KDP (KH2PO4) (I-42d) by DFT-r2SCAN => calculated density 2.38 g/cm3, signed distance to the hull of all other phases (positive above) 10 meV atom⁻¹, cohesive energy 4.49 eV/atom; vs lab value: density = 2.338 g/cm³ (tetragonal, single crystal)
NaLuTe2 (R-3m) by DFT-PBE => bulk modulus B 30 GPa
Cs2LaIO6 (R-3m) by r²SCAN+rVV10 => calculated density 5.71 g/cm3, signed distance to the hull of all other phases (positive above) 19 meV atom⁻¹, cohesive energy 4.28 eV/atom
Ca8N5 (F-43m) by DFT-r2SCAN => site magnetic moment (max.) 0.15 μB, magnetic polarization J 0.04 T, energy advantage of parallel spin alignment over the best alternative arrangement 243 meV per magnetic atom
NaEuPO4 (C2/m) by DFT-r2SCAN => heat of formation -2.8 eV/atom
Eu2GeS4 (P2_1/m) by r²SCAN+rVV10 (remark: the magnetic order is undecided) => total magnetic moment per atom 2.0 μ_B/atom
Rb2Hg3Te4 (P4_2/mcm) by r²SCAN+rVV10 => rigidity modulus 8 GPa, tensile modulus 20 GPa
TlInCl2 (Pnma), gap: HSE06, wavelength: 450, thickness: 500 by an independent-particle absorption spectrum (r²SCAN+rVV10, shifted to HSE06's gap) => theoretical offset of the absorption edge above E_g 0.39 eV, optical constant n at 450 nm 2.79, birefringence Δn at 450 nm 0.434
CaCuN (I4/mmm) by DFT-PBE => volume per atom 16 Å3/atom
TlAg3S2 (R-3m) by DFT-HSE06 => total magnetic moment per atom 0.0 μ_B/atom
(SBrF2)(AsF6) (P21) by r²SCAN+D4 => calculated density 3.29 g/cm3, signed distance to the hull of all other phases (positive above) 17 meV atom⁻¹
NaBeF3 (Pnma) by r²SCAN+rVV10 => total magnetic moment per atom 0.0 μ_B/atom